DFT results

MACE-MPA-0 (machine-learned potential) run on orthorhombic ordered Zr0.25Ti0.75O2 (Cmmm) finished: volume per atom = 11.3 Å^3/atom